Simulation summary

orthorhombic LaSc₃O₆ (Imm2, #44), -0.5% isotropic strain within the (010) plane
functional: r2SCAN meta-GGA
orientationally averaged effective hole mass (harmonic average): 1.118 m0
E_strain: 0.765 meV atom⁻¹
avg. in-plane stress (+ = tension): -1.703 GPa

PS3F (Pc)
functional: r2SCAN meta-GGA
calculated direct gap E_g,dir: 2.618 eV

α-strontium metasilicate, -1.5% isotropic strain within the (010) plane
functional: DFT (PBEsol)
E_strain: 3.264 meV atom⁻¹
avg. in-plane stress (+ = tension): -2.195 GPa

orthorhombic ordered Al₀.₂₅Ga₀.₇₅N (Amm2, #38), lattice parameters set to AlIn₃N₄ values
functional: HSE06 hybrid DFT
average electron effective mass: 0.15 m0